Calculated properties

Calculations on Mg3Zn4 intermetallic (P6_3/m, no. 176) with r2SCAN meta-GGA yield a R(450 nm) of 85 %, a R(550 nm) of 85 %, a R(633 nm) of 85 % and a R(650 nm) of 85 %. Calculations on As2S3O12 (P2_1/c, no. 14) with r²SCAN+rVV10 yield a G-modulus of 9.7 GPa, a modulus of elasticity in tension of 25.7 GPa, a Poisson's ratio (μ) of 0.32, a mass per unit volume of 3.14 g/cm3, a bulk modulus (K) of 20.3 GPa and a universal anisotropy index (5G_V/GR + KV/KR − 6) of 4.6. With r2SCAN meta-GGA, we obtain for V2MoIn intermetallic (P4/mmm, no. 123) a magnitude of the Mo quadrupole coupling constant of 5.72 MHz, a highest Mo NQR frequency of 1.72 MHz, a Vzz at the In nucleus of -8.28 ×10²¹ V/m², an In quadrupolar asymmetry parameter ηQ of 0.00, a magnitude of the In quadrupole coupling constant of 155 MHz and a highest In NQR frequency of 25.8 MHz. Calculations on barium iron titanium oxide (Ba2FeTiO6) (Fm-3m, no. 225) with r²SCAN+U yield a formation energy from the elements of -2.8 eV/atom. With r2SCAN meta-GGA, we obtain for barium ytterbium molybdenum oxide (BaYb2Mo4O16) (C2/c, no. 15) an Yb local moment of 0.94 μB. With r2SCAN meta-GGA, we obtain for ZrNi5Pt6 intermetallic (Cmmm, no. 65) a shortest Ni–Pt distance of 2.58 Å, a nearest-neighbour Ni–Ni distance of 2.64 Å and a shortest Zr–Pt distance of 2.72 Å. Calculations on V4OF11 (P1, no. 1) with r²SCAN+U shifted to the HSE06 gap yield a refractive index in the long-wavelength limit of 1.75, a clamped-ion dielectric permittivity ε(∞) of 3.05, a real refractive index (589 nm) of 1.84, a static electronic birefringence of 0.269, a birefringence value (Δn) at λ = 589 nm of 0.358 and an Abbe number (νd) of 7.0. Calculations on La2CoIrO6 (P21/c) with r²SCAN+U yield a C44 of 75.4 GPa, a C55 of 36.1 GPa, a C66 of 34.9 GPa, a C15 of 4.6 GPa, a C25 of 11.7 GPa and a C35 of -2.5 GPa.